Simulation summary

| formula | space group | case | functional | remark | result | experiment |
|---|---|---|---|---|---|---|
| Ru on Mo's site in free-standing monolayer 2H-MoTe2 | - | - | HSE06 | such values missed their lab check | transition level above valence band (0/-1) 1.16 eV; transition level below conduction band (0/-1) 0.41 eV; transition level relative to the vacuum level (0/-1) -4.06 eV | - |
| Ti substitution at Mo paired with a neighbouring H adatom, free-standing 2D 2H-MoSe$_2$ | - | - | r2SCAN+rVV10 | the same atoms are lower as another defect; such values missed their lab check | transition level above valence band (0/-1) 0.58 eV; transition level below conduction band (0/-1) 0.99 eV; transition level relative to the vacuum level (0/-1) -5.00 eV | - |
| alpha-BeO | - | interstitial H complexed with interstitial H, minimum-energy configuration at every charge state | DD-r2SCAN | the pair may not be bound; not checked against measurements | transition level above valence band (0/-2) 8.24 eV; pressure coefficient of the transition level's height above the valence band (0/-2) 21 meV/GPa; pressure coefficient of the transition level's depth below the conduction band (0/-2) 29 meV/GPa | - |
| amorphous InGaZnO$_4$ with one added Pb atom | - | averaged over the lowest-energy site in each cell | r2SCAN | not checked against measurements; a learned potential made the glass; inside a band | transition level above valence band (+4/+2) -0.04 eV | - |
| monoclinic ZrO$_2$ | P2$_1$/c | Os replacing Zr, net magnetization 0 μB (q = -2), 1 μB (q = -3), metastable geometry for q = -2 | HSE06 | a lower electronic state was found; one charge is never the lowest (negative U) | transition level above valence band (-2/-3) 3.61 eV; transition level below conduction band (-2/-3) 1.68 eV | - |
| HfZrO4 | P21 | W on Zr's site, an ordered alloy | G0W0@r2SCAN + r2SCAN relaxation energies | spin-orbit coupling matters here, and is left out; less sure for a partly filled d or f shell; the host's gap may be too narrow; not converged with the cell's size; not checked against measurements | transition level above valence band (+2/+1) 3.06 eV | - |
| interstitial Al atom in low-density a-SiO$_2$ | - | averaged over the lowest-energy site in each cell | HSE06 on r2SCAN geometries | not checked against measurements; the glass is a bond-switching model; charge or spin leaves the guest in some cells | transition level above valence band (+2/+1) 2.09 eV | - |
| Te_Se defect in a free-standing 1T-SnSe$_2$ monolayer | - | - | dielectric-dependent range-separated hybrid r2SCAN | the defect holds the carrier little better than the perfect sheet does; one charge is never the lowest in HSE06 (negative U); such values missed their lab check | transition level above valence band (+1/0) 0.34 eV; transition level below conduction band (+1/0) 2.02 eV; transition level relative to the vacuum level (+1/0) -6.71 eV | - |
| beta-Si3N4 | P63/m | Rh on Si's site | DD-RSH-CAM | less sure for a partly filled d or f shell | transition level above valence band (+1/0) 1.55 eV; transition level below conduction band (+1/0) 5.33 eV; transition level above valence band (0/-1) 2.48 eV; transition level below conduction band (0/-1) 4.41 eV; transition level above valence band (-1/-2) 3.57 eV; transition level below conduction band (-1/-2) 3.31 eV | - |
| 4H-SiC | - | interstitial B, net magnetization 0 μB (q = +3), 1 μB (q = +2), metastable geometry for q = +3 | DD-r2SCAN | - | transition level above valence band (+3/+2) 0.84 eV; transition level below conduction band (+3/+2) 2.66 eV | - |
| O on S's site in free-standing monolayer PdS2 (pentagonal) | - | - | r2SCAN+rVV10 | such values missed their lab check | transition level above valence band (+1/0) -0.39 eV; transition level below conduction band (+1/0) 1.83 eV; transition level relative to the vacuum level (+1/0) -6.14 eV; transition level above valence band (0/-1) 1.78 eV; transition level below conduction band (0/-1) -0.34 eV; transition level relative to the vacuum level (0/-1) -3.98 eV | - |
| Cl_S defect in a free-standing 1T-HfS$_2$ monolayer | - | - | dielectric-dependent range-separated hybrid r2SCAN | a shallow level, mostly set by the cell's size; depends on the cell's size; such values missed their lab check | transition level above valence band (+1/0) 2.38 eV; transition level below conduction band (+1/0) 0.68 eV; transition level relative to the vacuum level (+1/0) -5.12 eV | - |
| cubic ZnTe | - | Ni replacing Zn | G0W0@r2SCAN + r2SCAN+rVV10 relaxation energies | spin-orbit coupling matters here, and is left out; less sure for a partly filled d or f shell; a charge may not be stable; not converged with the cell's size; not checked against measurements | transition level above valence band (-1/-2) 2.56 eV | - |
| wurtzite AlN | - | Re replacing Al | DD-RSH-CAM | spin-orbit coupling matters here, and is left out; less sure for a partly filled d or f shell | transition level above valence band (+4/+3) 0.55 eV; transition level below conduction band (+4/+3) 5.84 eV; transition level above valence band (+3/+2) 0.97 eV; transition level below conduction band (+3/+2) 5.42 eV; transition level above valence band (+2/+1) 2.90 eV; transition level below conduction band (+2/+1) 3.50 eV | - |
| wurtzite CdS | P6$_3$mc | Cu replacing Cd | r2SCAN+rVV10 with HSE06 band edges + a polaron self-interaction correction | less sure for a partly filled d or f shell; this method missed its lab check | transition level above valence band (0/-1) 1.43 eV; transition level below conduction band (0/-1) 0.80 eV | CdS (P63mc): defect level above the valence band 1 eV (for Cu, acceptor, Cd site), defect level above the valence band 1100 meV (for Cu, acceptor) |
| InGaZnO$_4$ | P2/m | Tc replacing Ga, cation-ordered structure, lowest-energy configuration for each charge state | r2SCAN | one charge would lose its carrier to a band; not checked against measurements | transition level above valence band (+1/0) 1.92 eV; pressure coefficient of the transition level's height above the valence band (+1/0) -5 meV/GPa; pressure coefficient of the transition level's depth below the conduction band (+1/0) 24 meV/GPa | - |
| zinc-blende GaSb | F-43m | Cl on Sb's site | DD-RSH-CAM | an unsure finite-size correction; spin-orbit coupling matters here, and is left out | transition level above valence band (+2/0) 0.39 eV; transition level below conduction band (+2/0) 0.62 eV | - |
| an extra Ca atom in amorphous Si4O5N2 | - | mean over cells' lowest sites | HSE06 on r2SCAN geometries | not checked against measurements; a learned potential made the glass | transition level above valence band (+2/0) 2.70 eV | - |
| sapphire (Al$_2$O$_3$) | - | F replacing O complexed with a vacant Al site, minimum-energy configuration at every charge state | DD-r2SCAN | not checked against measurements | transition level above valence band (0/-1) 2.63 eV; pressure coefficient of the transition level's height above the valence band (0/-1) 0 meV/GPa; pressure coefficient of the transition level's depth below the conduction band (0/-1) 51 meV/GPa | - |
| Fe substitution at Mo paired with a neighbouring H adatom, free-standing 2D 2H-MoS$_2$ | - | - | dielectric-dependent range-separated hybrid r2SCAN | such values missed their lab check | transition level above valence band (+2/+1) -0.10 eV; transition level below conduction band (+2/+1) 2.85 eV; transition level relative to the vacuum level (+2/+1) -6.76 eV; transition level above valence band (+1/0) 0.74 eV; transition level below conduction band (+1/0) 2.01 eV; transition level relative to the vacuum level (+1/0) -5.91 eV | - |
| c-Si | - | substitutional Sb impurity complexed with interstitial N, net magnetization 0 μB (q = +2), 1 μB (q = +1) | DD-r2SCAN | - | transition level above valence band (+2/+1) 0.09 eV; transition level below conduction band (+2/+1) 1.06 eV | - |
| wurtzite InN | P6$_3$mc | P replacing In | HSE06 + a hydrogenic model with r2SCAN's band mass | an unsure finite-size correction; this method missed its lab check | transition level above valence band (+2/+1) 0.66 eV; transition level below conduction band (+2/+1) 0.02 eV; transition level above valence band (+1/0) 0.68 eV; transition level below conduction band (+1/0) 0.00 eV | - |
| rutile SnO2 | P42/mnm | vacancy of O next to a vacancy of Sn, in its lowest form at each charge | HSE06 | not checked against measurements | transition level above valence band (-1/-2) 1.91 eV; pressure coefficient of the transition level's height above the valence band (-1/-2) 4 meV/GPa; pressure coefficient of the transition level's depth below the conduction band (-1/-2) 51 meV/GPa | - |
| 3C-GaP | - | P self-interstitial, minimum-energy configuration at every charge state | DD-r2SCAN | not checked against measurements | transition level above valence band (0/-1) 1.27 eV; pressure coefficient of the transition level's height above the valence band (0/-1) 3 meV/GPa; pressure coefficient of the transition level's depth below the conduction band (0/-1) -21 meV/GPa | - |
| ferroelectric LiTaO$_3$ | - | interstitial Ar | HSE06 | the carriers may be the host's own; a lower state may be missing; the guest may have taken a host atom's site; the host's gap is unsure; this method missed its lab check | transition level above valence band (+2/0) 1.80 eV; transition level below conduction band (+2/0) 3.69 eV | - |
| Si2N2O | Cmc21 | O on N's site, in its lowest form at each charge | r2SCAN | not checked against measurements | transition level above valence band (+1/-1) 3.88 eV; pressure coefficient of the transition level's height above the valence band (+1/-1) 24 meV/GPa; pressure coefficient of the transition level's depth below the conduction band (+1/-1) 42 meV/GPa | - |
| fluorite CaF$_2$ | - | interstitial Ru | G0W0@r2SCAN + r2SCAN relaxation energies | a lower state may be missing; less sure for a partly filled d or f shell; an unsure finite-size correction; the carriers may be the host's own; a charge may not be stable; the host's gap may be too narrow; not converged with the cell's size; not checked against measurements | transition level above valence band (+4/+3) 2.26 eV | - |
| α-quartz SiO$_2$ | - | Br replacing O | DD-RSH-CAM | a charge may not be stable; the host's gap may be too wide; this method missed its lab check | transition level above valence band (+1/0) 7.55 eV; transition level below conduction band (+1/0) 3.37 eV; transition level above valence band (0/-1) 7.78 eV; transition level below conduction band (0/-1) 3.14 eV | - |
| zinc-blende AlSb | - | interstitial O | r2SCAN+rVV10 with HSE06 band edges | a lower state may be missing; spin-orbit coupling matters here, and is left out | transition level above valence band (0/-2) 0.66 eV; transition level below conduction band (0/-2) 1.09 eV | - |
| H_Se defect in a free-standing 1T-ZrSe$_2$ monolayer | - | - | dielectric-dependent range-separated hybrid r2SCAN | a shallow level, mostly set by the cell's size; depends on the cell's size; such values missed their lab check | transition level above valence band (+1/0) 1.31 eV; transition level below conduction band (+1/0) 0.51 eV; transition level relative to the vacuum level (+1/0) -5.19 eV | - |
| monoclinic HfO$_2$ | - | Co replacing Hf, net magnetization 3 μB (q = +2), 2 μB (q = +1), metastable geometry for q = +2 | r2SCAN | the same atoms are lower as another defect; the spin is unsure; one charge would lose its carrier to a band; the host itself traps this carrier about as well; this method missed its lab check | transition level above valence band (+2/+1) -0.18 eV; transition level below conduction band (+2/+1) 4.77 eV | - |
| α-TeO2 | P41212 | In on Te's site | r2SCAN with HSE06 band edges | the host's gap may be too narrow; the carriers probably lie mostly on the host's atoms | transition level above valence band (-1/-3) 3.18 eV; transition level below conduction band (-1/-3) 0.98 eV | - |